Simulation summary

## MnTe2, (001) film, about 8 Å thick
DFT (LDA) results
computed energy band gap: 0.00 eV

## ordered MoS0.25Te1.75 [Pm], free-standing 2D crystal, number of layers: 1
vdW-DF-cx results
computed energy band gap: 0.00 eV